Computed values

We ran r2SCAN+rVV10 on a surface Ru atom (bonded to 6 Al and 4 Ru, and to C and Ru of the adsorbate; 0.1 Å above the adsorbate-free surface's top heavy atom) beside reacted RuCp2 (split into C10H9Ru (on Al and Ru) and H (on Ru)) on pristine RuAl (110) facet (1.00 nm⁻² coverage) (remark: other products may be lower) and found that its Ru-Al bond length (min) is 2.54 Å, its longest Ru–Al bond length is 2.65 Å, its length of the shortest ruthenium–ruthenium bond is 2.99 Å, its maximum bond distance r_max(Ru–Ru) is 3.06 Å, its Ru(surface)-C(adsorbate) bond distance is 2.38 Å and its Ru–Ru bond distance to the adsorbed species is 3.03 Å.